Computed values

CoNbSi (P4/nmm) by r2SCAN -> lattice constant a 3.595 Å, unit-cell parameter c 6.199 Å, ρ 7.458 g/cm^3, average distance from each atom to its closest neighbor 2.402 Å, separation of the closest pair of atoms 2.283 Å
ScNb2Si2 (P4/mbm), neutral Nb-on-Sc antisite, 30-atom cell, from the pure elements by LDA (remark: doubtful: it includes the strain energy of another functional's geometry) -> energy of formation 0.45 eV
In3Ga2As2Sb3 (R3m), (11-20) surface, 8.8 Å film by HSE06 -> EA 3.70 eV
Cd2S3Se3Zn4 (Pmm2) by HSE06 -> theoretical widest DOS gap near the Fermi level E_F 2.105 eV, theoretical energy gap between occupied and unoccupied states 2.105 eV
titanium trialuminide (TiAl3), thin (111)-oriented layer, ca. 11 Å thick, outermost aluminum exchanged for iridium by r2SCAN -> vacuum work function 4.32 eV
AlCo2Si2 (P-3m1) by r2SCAN -> electronic density of states near the Fermi level (within about 0.4 eV) 0.324 states/eV per atom
GeSc2Zn3 (Fmmm) by HSE06 -> formation energy per atom -0.50 eV/atom
SrPt2ZnIn (I-4m2), Cd substituting for Zn, 1 in 5 by WC (remark: doubtful: it includes the strain energy of another functional's geometry) -> energy of substitution 0.12 eV
AsCaNNi (P4/nmm), Ti atom occupying a Ca lattice site, substituted fraction x = 1/8 by rev-vdW-DF2 -> electronic density of states near the Fermi level (within about 0.4 eV) 0.378 states/eV per atom
IrPt2Ti (P4/mmm) by HSE06 -> electronic density of states near the Fermi level (within about 0.4 eV) 0.411 states/eV per atom
(11-20)-oriented Cs2H6Si surface (P-3m1), 11.5 Å thick film by LDA -> EA 2.25 eV
(010)-oriented Ag2GaInSr surface (Imm2), 4.5 Å thick film by rMS-RPBEl -> electronic density of states near the Fermi level (within about 0.2 eV) 0.544 states/eV per atom
Ca5ZnPb3 (P63/mcm) by PET-OMAD-S (machine-learned potential) -> mean atomic volume 28.8 Å3/atom
Sr2PtH6 (Cmce), neutral H interstitial, 36-atom cell by r2SCAN (remark: doubtful) -> net spin magnetization integrated over the cell 0.333 μ_B, maximum spin magnetic moment on a single atom 0.091 μ_B
Al3Ni5 (Cmmm), Ag atom occupying a Ni lattice site (next to 6 Al and 7 Ni), substituted fraction x = 1/20 by r2SCAN -> energy of substitution 1.70 eV
As3TeY4 (Pmmm), Se atom occupying a Te lattice site, substituted fraction x = 1/4 by LDA -> electronic density of states near the Fermi level (within about 0.4 eV) 0.246 states/eV per atom
Au2K2Te4Th (C2/m) by HSEsol -> theoretical band gap 1.41 eV
MgPSe3 (R-3) by MVS (remark: doubtful: differences from other cells or methods may come from unequal k-meshes, smearings or other settings) -> hole eff. mass (directional harmonic avg.) 0.865 mₑ
MnFeHfSi2 (I-4m2), (100) surface, 3.7 Å film by r2SCAN -> electronic density of states near the Fermi level (within about 0.2 eV) 0.845 states/eV per atom, spin polarization near the Fermi level -40.68 %, maximum spin magnetic moment on a single atom 2.909 μ_B
Ag3Al2CuGa2Te8 (C2) by GAM (remark: doubtful: it includes the strain energy of another functional's geometry) -> formation energy per atom -0.08 eV/atom
MgYRh (Pnma), (001) surface, 12.7 Å film by r2SCAN -> average distance from each atom to its closest neighbor 2.716 Å, distance between the top and bottom atomic planes of the slab 11.19 Å, separation of the closest pair of atoms 2.641 Å
Co2Si2Zr (I4/mmm), In atom occupying a Co lattice site, substituted fraction x = 1/10 by rMS-RPBEl -> electronic density of states near the Fermi level (within about 0.4 eV) 0.554 states/eV per atom
Be6NiO8 (Fm-3m) by PBEsol+U -> longitudinal wave velocity of the polycrystalline aggregate 10.03 km s⁻¹, transverse wave speed c_T in a polycrystalline solid 5.885 km s⁻¹, Debye temperature (elastic) 1038 K
(001)-oriented BaIn6Pt4 surface (I-42m), 10.0 Å thick film by r²SCAN+D3(BJ)-ATM -> vacuum work function 4.10 eV